Simulation summary

We ran r2SCAN+rVV10 on ThCs₂Se₃ (space group C2/m) and found that its me* is 1.10 mₑ.